r²SCAN+rVV10 shifted to the HSE06 gap run on C10H12I8N2Te (C2/c, monoclinic) finished: calculated onset above band gap = 0.01 eV, onset of direct absorption at 10 per μm = 1.57 eV, direct absorption at 589 nm = 37 per μm, efficiency of an ideal solar cell 0.5 μm thick by direct absorption = 31.3 %
r²SCAN shifted to the HSE06 gap run on KSr2RuO5 (Immm) finished: refractive index at long wavelengths = 2.17, electronic permittivity = 4.71, refractive index at 589 nm = 2.34, birefringence at long wavelengths = 0.172, birefringence at 589 nm = 0.305, Abbe number = 6.3
r2SCAN run on AlGaFe (Pmmm, orthorhombic) finished: log moment slope with log volume = 1.57, hydrostatic bulk modulus = 108 GPa
r2SCAN run on TaBe3 (R-3m) finished: interband ε2 (0.5 eV) = 48, interband ε2 (0.75 eV) = 49, interband ε2 (1 eV) = 40, interband ε2 (1.25 eV) = 30, interband ε2 (1.5 eV) = 30, interband ε2 (2 eV) = 20